Computed values

SiH2Cl2* → SiHCl2* + H* on Si-terminated PtSi(011) (b < a < c) with 6.3 Cl nm⁻² preadsorbed, slab area 1.58 × 10⁻¹⁴ cm² per cell / optB88-vdW//rev-vdW-DF2 (remark: the same calculation in rev-vdW-DF2 missed its lab check on clean surfaces' barriers; the surface itself rearranges; it binds differently on the clean surface) / energy of the transition state less that on the clean surface, both relative to the gas 0.69 eV
Al3Sc (Pm-3m), random distribution of S on the Al sublattice, 2.9 defects per 100 lattice sites, i.e. 4% of the Al sublattice, static lattice, directionally averaged / r2SCAN + Kubo-Greenwood on PBEsol geometries / residual resistivity 39.0 μΩ cm / residual resistivity per defect concentration 14 μΩ cm per % of sites
beta-Si3N4, Tc_Si defect, N↑ − N↓ equivalent to 2 μB at q = -3 and 3 μB at q = -4, higher-lying local minimum at q = -3 / DD-r2SCAN (remark: one charge is never the lowest (negative U); an unsure charge correction; such values missed their lab check) / vertical emission energy if radiative (electron capture at charge -3) 1.58 eV / vertical photoionization energy (electron release from charge -4) 4.25 eV / vertical emission energy if radiative (hole capture at charge -4) 2.70 eV / vertical photoionization energy (hole release from charge -3) 5.37 eV
gas-phase proton-transfer reaction RuHCl(CO)3 + H2 → RuH2(CO)3 + HCl / collision-limit rate theory on ωB97M-V//ωB97X-D3(BJ) (remark: this method missed its lab check on rates; no saddle was found, and the real rate may be far lower) / log10 of an upper bound on the reaction probability per collision (100 °C, high-pressure limit) -10.3 / log10 of an upper bound on the reaction probability per collision (200 °C, high-pressure limit) -7.9 / log10 of an upper bound on the reaction probability per collision (300 °C, high-pressure limit) -6.4 / log10 of an upper bound on the reaction probability per collision (400 °C, high-pressure limit) -5.4
amorphous Ga-Zn oxide (Ga:Zn = 1:2), O atom (bonded to 1 Ga and 3 Zn; 3.55 Å from the defect) at interstitial H (charge -1; as a hydroxyl; nearest metals Zn at 2.5 Å, Ga at 2.5 Å, Zn at 2.6 Å, Ga at 2.7 Å and Zn at 2.8 Å) / r2SCAN (remark: such values missed their lab check; a learned potential made the glass; it may ionize in a larger cell; metals trap two of the electrons, and in HSE06 such forms are almost never as stable as charge +1) / quadrupole coupling C_Q of ¹⁷O -1.78 MHz / field-gradient asymmetry η 0.11
a-In–Ga–Zn–O with cation ratio In:Ga:Zn = 3:1:2, O atom (bonded to 2 In and 1 Ga; 2.56 Å from the defect) at an O vacancy (charge +2; the missing O was bonded to 4 In; nearest metals In at 2.3 Å, In at 2.4 Å, In at 2.5 Å, In at 2.6 Å and Ga at 3.5 Å) / r2SCAN (remark: such values missed their lab check; a learned potential made the glass) / quadrupole coupling C_Q of ¹⁷O 5.67 MHz / field-gradient asymmetry η 0.58
reaction TiF4* → TiF3* + F* on Al-terminated γ-TiAl(110) precovered with 8.8 CH3 per nm², slab area 1.37 × 10⁻¹⁴ cm² per cell / harmonic transition-state theory on r2SCAN+rVV10//rev-vdW-DF2 (remark: the same calculation in rev-vdW-DF2 missed its lab check on clean surfaces' barriers; the layer has a lower arrangement that the search missed; the barrier may be too high, as the path starts above the reactants' lowest state; the surface itself rearranges; the layer rearranges into a higher form than its reference, and a lower one may exist; the search may have missed a lower arrangement of the layer; may include a further rebuilding of the surface; the layer is metastable; any barrier to entering the layer is left out; the slab's lower magnetic state isn't used; may be too fast, as any rise to the separated fragments isn't counted) / log10 of the reaction probability per collision from the gas (300 °C, if the layer doesn't block it) 0.0
IrSi (Pnma), palladium diffusing by the vacancy mechanism, Si-site species + V_Si pair, cell setting with b < a < c / optB86b-vdW on r2SCAN geometries (remark: not checked against measurements) / solute-vacancy binding energy (positive if they attract) 0.43 eV
a-In–Ga–Zn–O with cation ratio In:Ga:Zn = 4:1:1, In atom (bonded to 5 O; 3.31 Å from the defect) at an O vacancy with one H 2.6 Å away (charge -1; as H on metal; the missing O was bonded to 3 In and 1 Zn; the metals nearest to the vacant site are Ga at 1.7 Å, In at 1.7 Å, In at 2.5 Å, In at 2.9 Å and Zn at 3.2 Å) / LAK on r2SCAN geometries (remark: such values missed their lab check, which had only other elements; a learned potential made the glass; metals trap two of the electrons, and in HSE06 such forms are almost never as stable as charge +1; the sign means little, as η is near 1) / quadrupole coupling C_Q of ¹¹⁵In -67 MHz
wurtzite GaN, As_N-B_Ga complex, charge +2, C1 symmetry, local vibrational mode: the 8th highest of 8, mostly of atoms other than the defect's B, in a phonon gap / r2SCAN (remark: its lab check passed, but had no case like this) / isotope shift of the harmonic wavenumber (¹⁰B in place of ¹¹B at the defect's B) 0.9 cm-1
Si-I, S_Si-Zn_Si complex, charge +1, spin 1/2, about Cs symmetry, nucleus: S with 3 Si at 2.34 to 2.35 Å and 1 Zn at 2.59 Å, part of the defect, 4.03 Å from the atom with the most spin / PBEsol on HSE06 geometries (remark: probably depends on the cell's size; the isotropic part lacks core polarization) / isotropic ³³S hyperfine coupling a -0.57 MHz / axial ³³S hyperfine coupling b (A∥ = a + 2b) 0.64 MHz
amorphous Ga-Zn oxide (Ga:Zn = 2:1), Ga atom (bonded to 5 O; 3.78 Å from the defect) at an O vacancy with one H 3.5 Å away (charge -1; as H on metal; the missing O was bonded to 2 Ga and 1 Zn; the metals nearest to the vacant site are Ga at 1.3 Å, Ga at 1.8 Å, Zn at 2.1 Å, Ga at 3.2 Å and Ga at 3.5 Å) / r2SCAN (remark: such values missed their lab check; a learned potential made the glass; metals trap two of the electrons) / quadrupole coupling C_Q of ⁷¹Ga 16.2 MHz / field-gradient asymmetry η 0.75
reaction Ni(CH2CHCH2)(Cp)* → Ni(CH2CHCH)(Cp)* + H* on Ni-terminated δ-Ni2Si(100) (axes b < a < c) precovered with 22.9 Ni per nm², slab area 1.05 × 10⁻¹⁴ cm² per cell / RPBE//rev-vdW-DF2 (remark: an adsorbate's ring lies on the surface, and has nearly left its metal; an adsorbed state may be short-lived; the barrier may be too high, as the path starts above the reactants' lowest state; the program warned about an electronic state) / activation barrier from the adsorbed reactant 0.56 eV
C (Fd-3m), Al on C's site at the 90° Shockley partial, Burgers vector 1/6⟨112⟩, line along ⟨110⟩, glide plane (111), core structure: glide set, with the double-period reconstruction, one defect per 10.1 Å of line / HSE06 on r2SCAN geometries (remark: the same calculation in r2SCAN missed its lab check in Si) / binding energy to the dislocation (positive if they attract, charge -1) 3.51 eV / binding energy to the dislocation (positive if they attract, charge 0) 3.62 eV
bare β-Mo2N(001), ordered monolayer of the amine C18H39N (R-NH2 → RNH2*, R = octadecyl), 3.69 molecules per nm², 2 per cell / r2SCAN+rVV10 on rev-vdW-DF2 geometries (remark: not checked against measurements; r2SCAN+rVV10's magnetism here may be an artefact) / work function of the uncoated surface 3.80 eV
the reaction Hf(MeCp)2(NH)* → Hf(MeCp)2* + NH* on Hf/N-terminated HfN(100) / harmonic transition-state theory on r2SCAN+rVV10//rev-vdW-DF2 (remark: the same calculation in rev-vdW-DF2 missed its lab check on barriers; the barrier may be far too high, as the path may not begin at the reactant's lowest pose) / log10 of the backward rate constant in s⁻¹ (300 °C, per site at unit coverages) 7.4